Simulation summary

* strontium calcium oxide SrCaO2 [I41/amd], holes: HSE06 + SOC maximum power factor per unit relaxation time (PF/τ) at 300 K 41 ×10¹⁰ W/(m K² s), maximum power factor per unit relaxation time (PF/τ) at 600 K 99 ×10¹⁰ W/(m K² s), maximum power factor per unit relaxation time (PF/τ) at 900 K 130 ×10¹⁰ W/(m K² s)
* Cd4TeSe2S [I-42m], holes: r2SCAN + SOC (remark: The undoped crystal's own electrons and holes change the coefficient by 10 μV/K or more up to 10¹⁸ per cm³ at 900 K, and the second set's often at heavier doping and lower temperature too. Those values hang on the gap, and on giving electrons and holes the same relaxation time. r2SCAN usually makes a gap too narrow. HSE06 gives these bands a gap of 1.43 eV) thermopower at 900 K for a doping level of 1e+18 cm⁻³ 658 μV/K, thermopower at 900 K for a doping level of 1e+19 cm⁻³ 481 μV/K, thermopower at 900 K for a doping level of 1e+20 cm⁻³ 289 μV/K, thermopower at 900 K for a doping level of 1e+21 cm⁻³ 128 μV/K
* indium sesquiselenide (In2Se3) [I41md]: r2SCAN+rVV10 and r2SCAN Fröhlich coupling constant α for electrons 0.853, polaron binding energy for electrons 17 meV, electron polaron effective mass 0.26 mₑ, hole polaron coupling constant (Froehlich alpha) 1.72, E_bind of the hole polaron 36 meV, polaron-renormalized hole effective mass 1.5 mₑ
* layered LiRhO2 [R-3m], holes: HSE06 + SOC thermopower at 900 K for a doping level of 1e+18 cm⁻³ 879 μV/K, thermopower at 900 K for a doping level of 1e+19 cm⁻³ 681 μV/K, thermopower at 900 K for a doping level of 1e+20 cm⁻³ 483 μV/K, thermopower at 900 K for a doping level of 1e+21 cm⁻³ 285 μV/K
* Zn3Ta2O8 [C2/c], electrons: r2SCAN + SOC thermopower at 300 K for a doping level of 1e+18 cm⁻³ -485 μV/K, thermopower at 300 K for a doping level of 1e+19 cm⁻³ -291 μV/K, thermopower at 300 K for a doping level of 1e+20 cm⁻³ -127 μV/K, thermopower at 300 K for a doping level of 1e+21 cm⁻³ -67 μV/K
* BiRhS [P213]: DFT (r2SCAN) (remark: signs depend on the cell's orientation) piezoelectric stress constant (e14) -0.17 C/m2
* germanium(II) selenide (GeSe) [R-3m], electrons: HSE06 + SOC thermopower at 300 K for a doping level of 1e+18 cm⁻³ -443 μV/K, thermopower at 300 K for a doping level of 1e+19 cm⁻³ -301 μV/K, thermopower at 300 K for a doping level of 1e+20 cm⁻³ -121 μV/K, thermopower at 300 K for a doping level of 1e+21 cm⁻³ -34 μV/K
* zirconium titanate (ZrTiO4) [P1], holes: HSE06 + SOC maximum power factor per unit relaxation time (PF/τ) at 300 K 6.0 ×10¹⁰ W/(m K² s), maximum power factor per unit relaxation time (PF/τ) at 600 K 15 ×10¹⁰ W/(m K² s), maximum power factor per unit relaxation time (PF/τ) at 900 K 21 ×10¹⁰ W/(m K² s)